a-In–Ga–Zn–O with cation ratio In:Ga:Zn = 5:1:3, In atom (bonded to 6 O; 3.40 Å from the defect) at an O vacancy holding two H (charge 0; as two H on metals; the missing O was bonded to 2 In and 1 Zn; nearest metals In at 2.1 Å, In at 2.1 Å, Zn at 2.2 Å, In at 3.2 Å and Zn at 3.2 Å) by DFT (r2SCAN) (remark: such values missed their lab check, which had only other elements; a learned potential made the glass; the sign means little, as η is near 1) -> nuclear quadrupole interaction constant C_Q(¹¹⁵In) -142 MHz, EFG tensor asymmetry 0.97